First-principles data

crystal	symmetry	case	theory	remark	result
transition state of the gas-phase oxygen transfer RhCp + N2O → RhOCp + N2	-	triplet path	ωB97X-D3(BJ)	-	magnitude of the imaginary frequency 613 cm-1; Rh-N distance (additional bond between the two reactants) 2.23 Å; Rh-N Mayer bond order (additional bond between the two reactants) 0.35; total Hirshfeld charge on the first reactant's atoms 0.34 e; net spin population on the first reactant's atoms 1.03
PH3 on clean β-Ga2O3(010)	-	coverage 0.73 per nm², intact	RPBE-D3//r2SCAN+rVV10	not checked against measurements; the surface is metastable, as it has a lower form	adsorption energy (negative if bound) -1.03 eV
β-Si3N4(0001) with 6.0 Cl and 6.0 NH per nm²	-	aniline adsorbed, 1.50 nm² cell	optB88-vdW//r2SCAN+rVV10	not checked against measurements	molecular adsorption energy (negative if bound) -0.51 eV
a-Al2O3 (7.2 OH/nm²)	-	reaction [C4H10O3Si]H* + MoCl5 → [C4H10O3Si]MoCl4* + HCl at a full inhibitor layer of butyltrihydroxysilane (bound by Si(nBu)(OH)3 + OH* → SiC4H11O3* + H2O; 3.6 per nm²), less one molecule per cell,, 1.11 nm² cell	HSE06-D3(BJ)//r2SCAN+rVV10	not checked against measurements; one patch of a glass that a learned potential made; the reference layer relaxed to a lower form; the slab has a lower form	transition-state energy (relative to the separated reactants) -0.43 eV; activation barrier (from the adsorbed state) 0.96 eV; reaction energy (from the separated reactants to the separated products) -1.01 eV
indium at the coincidence-lattice interface between the (001) faces of Mo and TiN	-	one solute atom per 0.79 nm², matched at 8:9 surface cells, rotated by 45°, TiN strained by -0.7% and -0.7%	DFT-r2SCAN	not checked against measurements; an idealized interface, with no sites tried inside the TiN	free-surface segregation energy from a substitutional site in bulk Mo (negative if bound) (solute on the Mo fracture surface) -2.72 eV
wurtzite AlN co-doped with Be (16.7% of cation sites) and Hf (16.7% of cation sites)	-	stress-free, one quasi-random Al32Be8Hf8N48 cell	DFT-PBEsol	the same calculation in r2SCAN+rVV10 missed its lab check	electromechanical coupling kt² 15.9 %
hydroxylated m-ZrO2(-111) with 4.5 bridging OH/nm²	-	reaction OH* + Hacac → acac* + H2O (Hacac = acetylacetone (enol)), 1.33 nm² cell, gas at 10 Pa	transition-state theory on ωB97M-V//r2SCAN+rVV10	r2SCAN+rVV10 missed its lab check on sticking probabilities; an upper limit; no saddle was found; with estimated vibrations	log10 of the net rate per site in s⁻¹, ignoring competing reactions (150 °C) 4.4; log10 of the net rate per site in s⁻¹, ignoring competing reactions (250 °C) 4.4; log10 of the net rate per site in s⁻¹, ignoring competing reactions (350 °C) 4.3; log10 of the net rate per site in s⁻¹, ignoring competing reactions (450 °C) 4.3
aqueous conversion of [Mn(C2H2N3)(H2O)5]⁺ (octahedral, sextet, ligand bound by 1 ring N) to [Mn(C2H2N3)(H2O)4]⁺ (trigonal bipyramidal, sextet, ligand bound by 1 ring N)	-	balanced by liquid water; ligand, in any protonation state: 1,2,4-triazole	PBE0-D3(BJ)/SMD//B3LYP-D4 with no outer waters	not checked against measurements	standard Gibbs energy change at 25 °C 8.2 kJ/mol
surface reaction Ni(CH3N(CH3)CHCH(CH3)O)_ads → Ni_ads + CH3N(CH3)CHCH(CH3)O_ads on Ni/Si-terminated NiSi(111)	-	-	harmonic transition-state theory on RPBE//rev-vdW-DF2	-	log10 of the forward rate constant in s⁻¹ (200 °C) 6.3; log10 of the forward rate constant in s⁻¹ (300 °C) 7.7; log10 of the forward rate constant in s⁻¹ (400 °C) 8.6; log10 of the backward rate constant in s⁻¹ (300 °C, per site at unit coverages) 9.4
CH3CH/TaSi2(10-12) (Si-terminated)	-	-	rev-vdW-DF2	-	shortest bond from adsorbate C to surface Si 1.86 Å; shortest bond from adsorbate C to surface Ta 2.27 Å; C-H bond length within the adsorbate 1.10 Å; C-C bond length within the adsorbate 1.53 Å
CCHCO adsorbed on Mo(110)	-	-	r2SCAN+rVV10//rev-vdW-DF2	the same calculation in rev-vdW-DF2 missed its lab check	formation energy (against CH4(g), H2O(g) and H2(g)) 2.78 eV
pristine W(110)	-	reaction CF3C2H4SH → C3H4F3S* + H* (by S-H scission), 1.13 nm² cell, gas at 10 Pa	transition-state theory on r2SCAN+rVV10	this method missed its lab check on sticking probabilities; an upper limit; no saddle was found	log10 of the reaction probability per collision (250 °C) 0.0
zinc-blende GaSb	F-43m	La on Ga's site	r2SCAN+rVV10	-	distance from the La atom to its nearest neighbour, Sb (charge +2) 3.08 Å; displacement of the La atom from the lattice site (charge +2) 1.36 Å; distance from the La atom to its nearest neighbour, Sb (charge 0) 2.96 Å; displacement of the La atom from the lattice site (charge 0) 1.76 Å
adsorbed Ru monomer on compressively strained Ta(110) (1.5%, biaxial)	-	-	transition-state theory on RPBE with r2SCAN+rVV10's prefactor	not checked against measurements	rate per path of hopping in the easiest direction (25 °C) 47 s⁻¹; rate per path of hopping in the easiest direction (100 °C) 6300 s⁻¹; rate per path of hopping in the easiest direction (250 °C) 1.6e+06 s⁻¹; rate per path of hopping in the easiest direction (400 °C) 3.6e+07 s⁻¹
amorphous HfO2 with 6.7 OH per nm²	-	reaction Hf(NMe2)4 → HfC8H24N4(H)* (in which the surface's O-H bond parts, with what it took from the surface in brackets; Hf(NMe2)4 = tetrakis(dimethylamido)hafnium) at a full inhibitor layer of 1,3-dimethylimidazol-2-ylidene (bound by IMe + H* → C5H9N2*; 0.8 per nm²), 1.19 nm² cell	r2SCAN+rVV10	not checked against measurements; one patch of a glass that a learned potential made	transition-state energy (relative to the separated reactants) -1.34 eV; shift of the transition-state energy by the inhibitor (inhibited less uninhibited surface, each at its best site) 1.11 eV
amorphous mixed oxide of indium, gallium and zinc in the atomic proportions 1:1:4	-	O atom (bonded to 1 In and 4 Zn; to 1 In and 3 Zn without the defect; 3.88 Å from the defect) at interstitial H (charge -1; as a hydroxyl; nearest metals Zn at 2.2 Å, Zn at 2.3 Å, In at 2.5 Å, Zn at 2.7 Å and Zn at 2.9 Å)	HSE06 on r2SCAN geometries	such values missed their lab check; a learned potential made the glass; metals trap two of the electrons, and in HSE06 such forms are almost never as stable as charge +1; includes a lasting rearrangement of the glass	quadrupole coupling C_Q of ¹⁷O 2.36 MHz